At the r2SCAN+U level, Ba5O13V3 (#147) shows a net magnetic moment of 0.00 μB per atom.
According to hybrid DFT (HSE06), AlCe2N3 (#15) has a calculated least direct gap of 1.71 eV.
According to DFT (r2SCAN), Ba4Y3F17 (R-3) has a net magnetic moment of 0.00 μB per atom.
At the DFT (r2SCAN) level, B8Hf3Hg2NPbSc3 (#156) shows a density of 9.68 g/cm³, a cohesive energy of 5.87 eV/atom and a states at Fermi level of 0.21 per eV per atom.